Calculated properties

isolated I⁰–Re⁰ atom pair, lowest state found, classical two-body scattering using the repulsive portion of V(R), COM collision energy; scalar-relativistic MP2 (remark: not checked against measurements); transport cross section at 100 eV 5.87 Å²; transport cross section at 300 eV 3.81 Å²; transport cross section at 1000 eV 2.17 Å²; transport cross section at 3000 eV 1.22 Å²
isolated Ir(ads) on biaxially strained Ta(110) (ε = −3%, compressive); transition-state theory on PBEsol with r²SCAN+rVV10's prefactor (remark: not checked against measurements); single-path hopping rate in the most favorable direction at 25 °C 0.50 s⁻¹; single-path hopping rate in the most favorable direction at 100 °C 160 s⁻¹; single-path hopping rate in the most favorable direction at 250 °C 110000 s⁻¹; single-path hopping rate in the most favorable direction at 400 °C 4.2e+06 s⁻¹
wurtzite CoO(0001) with 5.7 bridging OH per nm² (a model of cobalt's native oxide) versus amorphous SiO2 with 4.1 OH per nm², initial uptake of MoCl5 after the inhibitor acetylacetone (enol) (100 Pa; a layer with a one-molecule gap in each cell wherever it stays), 10 Pa precursor partial pressure; transition-state theory on rev-vdW-DF2//r²SCAN+rVV10 (no better than guessing on published processes) (remark: this method missed its lab check on sticking probabilities; first steps on ideal surfaces, not a film's selectivity; one patch of a glass that a learned potential made; the slab has a lower form; this approach missed its lab check on selectivity; this method nearly closes the oxide's gap; uptake on SiO2 may be too low; uptake on oxidised Co may be too high); decimal log of the ratio of uptake rates on oxidized Co and on SiO2 at 250 °C 2.0
the gas-phase dissociative electron attachment e⁻ + HfCp(NMe2) → HfCp⁻ + NMe2; ωB97M-V//ωB97X-D3(BJ) (remark: not checked against measurements; spin-contaminated); reaction threshold energy from thermochemistry at 0 K 3.63 eV